Calculated properties

[r2SCAN] interstitial C at the coincidence interface of Si-terminated NiSi2(111) with Ti-terminated TiN(111), one solute atom per 0.88 nm², matched at 7:12 surface cells, rotated by 10.9°, TiN strained by -2.8% and -2.8% (remark: not checked against measurements; an idealized interface, with no sites tried inside the TiN): segregation energy from an interstitial site in bulk NiSi2 (negative if bound) (most stable site) = -2.39 eV